We ran r2SCAN+U+rVV10 on a (112)-oriented surface of tetragonal NaGdW2O8 (space group I-4) and found that its depth of the conduction band minimum below the vacuum level in semilocal DFT is 3.57 eV and its semilocal IP is 7.99 eV.
When a (001)-oriented surface of tetragonal Ba2MgTi3O9 (space group P4/mmm) is calculated with r2SCAN+rVV10 (remark: a learned potential puts a cut that couldn't be used 0.29 J/m² lower; the crystal distorts in a learned potential), the depth of the conduction band minimum below the vacuum level in semilocal DFT is 4.58 eV and the semilocal IP is 6.78 eV.
We ran r2SCAN on a (110)-oriented surface of monoclinic InVO4 (space group C2/m) and found that its depth of the conduction band minimum below the vacuum level in semilocal DFT is 3.61 eV and its semilocal IP is 7.09 eV.
We ran r2SCAN+rVV10 on a (11-20)-oriented surface of trigonal ordered Cd0.2Zn0.8S (space group P3m1) and found that its depth of the conduction band minimum below the vacuum level in semilocal DFT is 3.92 eV and its semilocal IP is 5.93 eV.
When a (103)-oriented surface of tetragonal Ag3InAl2Se6 (space group I-4) is calculated with r2SCAN+rVV10, the depth of the conduction band minimum below the vacuum level in semilocal DFT is 4.48 eV and the semilocal IP is 5.82 eV.
When a (010)-oriented surface of monoclinic BiAuW2O8 (space group C2/m) is calculated with r2SCAN+rVV10, the depth of the conduction band minimum below the vacuum level in semilocal DFT is 2.65 eV and the semilocal IP is 5.16 eV.
We ran r2SCAN+rVV10 on a (001)-oriented surface of tetragonal KTbSe4 (space group P4/nbm) (remark: 4f levels left out) and found that its depth of the conduction band minimum below the vacuum level in semilocal DFT is 0.60 eV and its semilocal IP is 1.34 eV.
When a (001)-oriented surface of orthorhombic InAsSe (space group Pnma) is calculated with r2SCAN+rVV10, the depth of the conduction band minimum below the vacuum level in semilocal DFT is 4.39 eV and the semilocal IP is 5.27 eV.